Co (cobalt) (Fm-3m), close-packed B-type step (triangular microfacet) on the (111) surface, obtained from the unreconstructed stepped (331) surface with single-layer steps and 5.0 Å terraces; LDA on rescaled PBEsol geometries (remark: the same calculation in r2SCAN+rVV10 missed its lab check); step formation energy per period 499 meV; step formation energy per length 206.1 meV/Å